Within r2SCAN meta-GGA, NiAs-type NbS [P6_3/mmc] (ε_biax = +3% in the (0001) plane) is found to have a density of states within about 0.2 eV of the Fermi level of 0.655 states/eV per atom, a mean Fermi velocity of 5.341 10⁵ m/s, an energy relative to the unstrained cell of 22.68 meV/atom and a mean in-plane stress, positive in tension of 7.781 GPa. Within DFT (PBE), ordered Ni2Ge0.5Si0.5 [P-6m2] (P = 2.5 GPa) is found to have a density of states within about 0.2 eV of the Fermi level of 0.570 states/eV per atom. WMoN2 [P3m1] was studied in rev-vdW-DF2, where its density of states within about 0.2 eV of the Fermi level equals 0.349 states/eV per atom. the strontium gold arsenide SrAu2As2 [P4/nmm] was studied in SCAN, where its density of states within about 0.2 eV of the Fermi level equals 0.376 states/eV per atom. Within DFT-LDA, SnSi3 [P-4m2] (on the lattice of GeSi3) (remark: doubtful) is found to have a density of states within about 0.2 eV of the Fermi level of 0.035 states/eV per atom. Within r2SCAN meta-GGA, rock-salt TiN [Fm-3m] is found to have a density of states within about 0.2 eV of the Fermi level of 0.405 states/eV per atom and a mean Fermi velocity of 7.415 10⁵ m/s. Within DFT (PBEsol), an ultrathin sheet of AlGa2Sb3Te9 is found to have a density of states within about 0.2 eV of the Fermi level of 0.228 states/eV per atom. Within DFT (PBEsol), Li4Au2CdSn intermetallic [R3m] is found to have a density of states within about 0.2 eV of the Fermi level of 0.242 states/eV per atom. the titanium molybdenum nitride TiMoN2 [P-6m2] (ε_biax = +0.8% in the (0001) plane) was studied in DFT (PBE), where its density of states within about 0.2 eV of the Fermi level equals 0.358 states/eV per atom, its mean Fermi velocity equals 1.992 10⁵ m/s, its energy relative to the unstrained cell equals 2.802 meV/atom and its mean in-plane stress, positive in tension equals 5.584 GPa. the manganese aluminum carbide Mn3AlC [Pm-3m] (-2.4% strain applied along the [110] axis) was studied in DFT (PBEsol), where its density of states within about 0.2 eV of the Fermi level equals 0.770 states/eV per atom, its spin polarisation near the Fermi level equals -40.85 % and its largest spin moment on one atom equals 1.322 μB. As measured, unstrained Mn3AlC (perovskite type, Pm-3m) has an ordered moment of 1.25 μB (for Mn). Within r2SCAN meta-GGA, HfTaCN [R3m] is found to have a density of states within about 0.2 eV of the Fermi level of 0.279 states/eV per atom and a mean Fermi velocity of 8.054 10⁵ m/s. SrPd2Ge2 [I4/mmm] was studied in rSCAN, where its density of states within about 0.2 eV of the Fermi level equals 0.526 states/eV per atom. CoPtCu intermetallic [P3m1] was studied in DFT (PBEsol), where its density of states within about 0.2 eV of the Fermi level equals 0.927 states/eV per atom, its mean Fermi velocity equals 3.686 10⁵ m/s, its spin polarisation near the Fermi level equals -62.69 % and its largest spin moment on one atom equals 1.730 μB. Within r2SCAN meta-GGA, MnCoAl2 intermetallic [P4/mmm] (remark: doubtful) is found to have a density of states within about 0.2 eV of the Fermi level of 0.496 states/eV per atom, a mean Fermi velocity of 3.139 10⁵ m/s, a spin polarisation near the Fermi level of -63.90 % and a largest spin moment on one atom of 2.507 μB. La2Sb [I4/mmm] (+2% biaxial strain in the (001) plane) was studied in DFT (PBE), where its density of states within about 0.2 eV of the Fermi level equals 1.416 states/eV per atom, its energy relative to the unstrained cell equals 7.036 meV/atom and its mean in-plane stress, positive in tension equals 1.626 GPa. Within DFT-LDA, CdSiN2 [P-6m2] (in the ZnSiN2 lattice) is found to have a density of states within about 0.2 eV of the Fermi level of 0.353 states/eV per atom and a mean Fermi velocity of 5.524 10⁵ m/s.